Computed values

orthorhombic ScZrRuIr (Imm2, no. 44)
functional: r²SCAN
θD from elastic constants: 374.5 K

(112̄0) rhombohedral Hf₆InN surface (R3̄, no. 148), 12.6 Å film
functional: LDA
remark: doubtful: it includes the strain energy of another functional's geometry
surface energy: 2.1 J/m²

Hf5TiRh4 (P4/mmm), (101) surface, 9.6 Å film
functional: HSE06
remark: doubtful: it includes the strain energy of another functional's geometry
surface energy: 2.3 J/m²

monoclinic Sb₆S₃Se₂Te₄ (Cm, no. 8)
functional: PET-OMAD-S+D3(BJ) (machine-learned potential)
bulk modulus B: 44 GPa

rhombohedral MoCo₅ (R3̄c, no. 167), neutral molybdenum vacancy (V(Mo)), 36-atom cell
functional: r²SCAN
mean outward NN displacement Δr around the defect: -0.089 Å
largest displacement of a host atom: 0.107 Å

trigonal GaAlSeS (P3m1, no. 156)
functional: DD-r²SCANH+SOC
calculated largest eigenvalue gap in the neighborhood of the Fermi level: 2.498 eV
calculated energy of the lowest unoccupied state relative to the highest occupied state: 2.498 eV

monoclinic Rb₅H₃Cl₂ (C2/m, no. 12), neutral chlorine vacancy (V(Cl)), 30-atom cell
functional: SCAN+rVV10
calculated largest eigenvalue gap in the neighborhood of the Fermi level: 1.977 eV
calculated energy of the lowest unoccupied state relative to the highest occupied state: 0.596 eV

ε-TiO, lithium-for-titanium substitution (Li(Ti)) (3-fold site), 1 in 18
functional: r²SCAN
energy of substitution: 1.5 eV

cubic IrPt₇ (Fm3̄m, no. 225), neutral iridium antisite on the platinum site (Ir(Pt)) (next to 2 Ir and 10 Pt), 32-atom cell
functional: r²SCAN
DOS near EF (about ±0.4 eV): 1.425 states/eV per atom

monoclinic MgY₆Ru₅ (C2/m, no. 12), iron-for-ruthenium substitution (Fe(Ru)) (site 3 of 3), 1 in 10
functional: HSE12s
DOS near EF (about ±0.4 eV): 0.437 states/eV per atom
spin polarization P close to the Fermi level: -2.03 %
total spin magnetic moment of the cell: 3.163 Bohr magnetons
largest single-site spin moment (m_max): 3.601 Bohr magnetons

alpha-As₂Te₃ (C2/m, no. 12)
functional: r²SCAN+D3(BJ)
average distance between Te and its 3 nearest neighbours: 2.819 Å

KGdS2 (R-3m)
functional: PBEsol
formation energy from the elements: -1.9 eV atom⁻¹

Fe2CoNi3 (P-3m1), (10-10) surface, 8.5 Å film
functional: EAM (force field)
surface energy: 1.9 J/m²

Hf3TiP4 (P3m1), (11-20) surface, 7.2 Å film
functional: r²SCAN
average nearest-neighbor distance ⟨dNN⟩: 2.463 Å
height difference between the highest and lowest nuclei in the film: 5.952 Å
minimum atomic pair distance r_min: 2.340 Å

(001) orthorhombic ScAu₂Si surface (Cmcm, no. 63), 13.9 Å film
functional: LDA (VWN)
DOS near EF (about ±0.2 eV): 0.493 states/eV per atom

(110) tetragonal RuRh₂NiAl₄ surface (P4mm, no. 99), 10.5 Å film
functional: r²SCAN+rVV10
surface energy: 2.4 J/m²